{"compound": "MgZn4O5", "space_group": "P63mc", "method": "DFT (PBE)", "average electron effective mass [m₀]": 0.19}
{"compound": "BaSb2O6", "space_group": "P-31m", "system": "+2.4% biaxial strain in the (0001) plane", "method": "GW (G₀W₀@PBE)", "calculated lowest direct band-gap energy E_dir [eV]": 4.270}
{"compound": "SnTe2", "space_group": "Fd-3m", "system": "+3% biaxial strain in the (001) plane", "method": "AM05", "remark": "doubtful: it includes the strain energy of another functional's geometry", "strain-induced change in total energy [meV/atom]": -1.355}
{"compound": "Pt6GeSi2", "space_group": "P-6", "system": "-1.5% biaxial strain in the (0001) plane", "method": "r2SCAN meta-GGA", "DOS near E_F (about ±0.2 eV) [states/eV per atom]": 0.196, "strain-induced change in total energy [meV/atom]": 4.719, "half-trace of the in-plane stress tensor (compression negative) [GPa]": -3.620}